{"compound": "AlB2-type B2Ti", "space_group": "P6/mmm, No. 191", "system": "point defect Bi_Ti, 1 in every 8 substituted", "method": "HSE12s", "near-Fermi-level density of states (DOS, window half-width ≈ 0.4 eV) [states/eV per atom]": 0.175}
{"compound": "AlGaS4Zn", "space_group": "I-4, No. 82", "system": "point defect Tl_Zn, 1 in every 5 substituted", "method": "hybrid DFT (HSE06)", "theoretical widest DOS gap near the Fermi level EF [eV]": 1.681, "theoretical energy of the lowest unoccupied state relative to the highest occupied state [eV]": 0.791, "net spin magnetisation per cell [μB]": 1, "maximum spin magnetic moment on a single atom [μB]": 0.231}